Simulation summary

crystal	space group	theory	ΔEf [eV/atom]
Li6SrRh2	P6/mmm	r²SCAN	-0.04
ZrCd	P4/mmm	PBEsol	-0.16
RbNaMg2F6	Pmm2	r²SCAN	-3.50
NaZr2S3	P-3m1	r²SCAN	-1.75
CsZn4As3	P-43m	r²SCAN	-0.24
Ge(NH2)2	C2/c	r2SCAN+rVV10	-0.25
Heusler DyPd2Bi	-	r²SCAN	-0.78
TiNb2Ga	P4_2/mmc	r²SCAN	-0.27